DFT results

## SrPbCu₄O₆ [No. 12]
PBEsol+D3 results
calculated Eg: 0.0 eV

## WTe3 [Cmcm], on the lattice of NbTe3
r2SCAN+rVV10 results
calculated Eg: 0.0 eV